Simulation summary

| Crystal | Case | Theory | Remark | Hf 4f7/2 CLS relative to the substrate component [eV] |
|---|---|---|---|---|
| F-terminated m-HfO$_{2}$($\bar{1}$11) (18.3 F nm⁻²) | surface Hf atom (bonded to 4 F and 4 O; 2.2 Å below the adsorbate-free surface's top heavy atom) beside intact adsorbed BuSH, coverage 0.76 per nm² | PBEsol ΔSCF on r2SCAN+rVV10 geometries | its lab check passed, but had no case like this; the surface is metastable, as it has a lower form; a bond of the surface opens; less sure for a transition metal in a compound | 0.90 |